baddeleyite (ZrO2), mercury incorporated on the zirconium sublattice (Hg(Zr)), total magnetization (μB): 1 for q = -1, 0 for q = -2 | HSE (remark: one charge is never the lowest (negative U); such energies were too low in their lab check) | vertical emission energy for radiative electron capture at charge state -1 2.97 eV | E_abs for electron photoemission to the conduction band from q = -2 (vertical) 4.76 eV
monoclinic HfO2 (P2_1/c), oxygen vacancy (V(O)), oxygen site having 4 hafnium neighbours, mean distance 2.20 Å, excess of spin-up over spin-down worth 1 μB at charge +1 and 0 μB at charge 0, charge +1 relaxed to a metastable form | HSE (remark: the host also self-traps holes; such energies were too low in their lab check) | vertical emission energy for radiative capture of a hole by the defect in charge state 0 2.67 eV | vertical photoionisation energy for hole release from charge state +1 4.68 eV
beta-Si3N4, nitrogen vacancy neighboring magnesium incorporated on the silicon sublattice (V(N)–Mg(Si)), N site, CN = 3 (Si), d_avg = 1.74 Å, M = 1 μB (q = -2), 0 μB (q = -3) | DD-r2SCAN (remark: the pair isn't bound at some charges; such values missed their lab check) | vertical emission energy for radiative electron capture at charge state -2 0.54 eV | E_abs for electron photoemission to the conduction band from q = -3 (vertical) 2.23 eV | vertical emission energy for radiative capture of a hole by the defect in charge state -3 4.72 eV | vertical photoionisation energy for hole release from charge state -2 6.41 eV
alpha-Al2O3 (R-3c), P on O's site, net spin 0 μB at charge +3 and 1 μB at charge +2, in a metastable form at charge +3 | HISS (remark: it has rearranged away from the named sites; one charge is never the lowest (negative U); such values missed their lab check) | vertical emission energy for radiative electron capture at charge state +3 2.78 eV | E_abs for electron photoemission to the conduction band from q = +2 (vertical) 8.33 eV | vertical emission energy for radiative capture of a hole by the defect in charge state +2 1.12 eV | vertical photoionisation energy for hole release from charge state +3 6.66 eV